First-principles data

crystal & space group & system & theory & result \\
\hline
CsAlF$_{4}$·2H$_{2}$O & C2/c & - & DFT-r2SCAN & root-mean-square displacement of Cs along one axis at 0 K 0.048 Å; root-mean-square displacement of Al along one axis at 0 K 0.050 Å; root-mean-square displacement of O along one axis at 0 K 0.070 Å; root-mean-square displacement of H along one axis at 0 K 0.129 Å; root-mean-square displacement of F along one axis at 0 K 0.069 Å \\
BaLaZrN3 & P21/m & at 300 K & DFT-r2SCAN & cubic anharmonic force as a percentage of the harmonic force at classical thermal displacements 14; percent of heat-carrying phonon scattering due to four-phonon processes 7; wave-like tunneling share of κ$_{L}$ in percent 10 \\
K2TeCl6 & P21/c & - & DFT-HSE06 & optical dielectric constant 3.19; refractive index n 1.79; birefringence δ 0.009; R (below E$_{g}$) 0.080; α$_{el}$ 25.8 Å³ per formula unit \\
O$_{4}$TiV & Cm & at T = 300 K & r2SCAN+U & phonon thermal conductivity along the a axis 9.1 W m⁻¹ K⁻¹; b-direction phonon thermal conductivity k$_{ph}$ 14 W m⁻¹ K⁻¹; κ$_{ph}$ ∥ c 15 W m⁻¹ K⁻¹ \\